tetragonal SrCa2Cu (space group P4mm, no. 99), at the lattice parameters of SrCa2Au by HSEsol => electronic density of states near the Fermi level (within about 0.2 eV) 0.804 states/eV per atom, mean Fermi velocity ⟨vF⟩ 3.720 10⁵ m/s